Computed values

Li2CeP2 (P-3m1); HSE06 with spin–orbit coupling (remark: The electrons are so heavy that they may hop rather than move in bands, which the calculation assumes); intrinsic a-axis conductivity normalised by the relaxation time τ at 900 K: 0.0069 ×10¹⁸ per Ω m s; conductivity-to-relaxation-time ratio (undoped, c direction, 900 K): 0.0048 ×10¹⁸ per Ω m s
chalcopyrite BeSnAs2 (I-42d), As vacancy; DD-RSH-CAM; (+1/0) thermodynamic transition level above the valence band edge: 0.36 eV; (+1/0) thermodynamic transition level below the conduction band edge: 0.97 eV; (0/−1) thermodynamic transition level above the valence band edge: 0.75 eV; (0/−1) thermodynamic transition level below the conduction band edge: 0.58 eV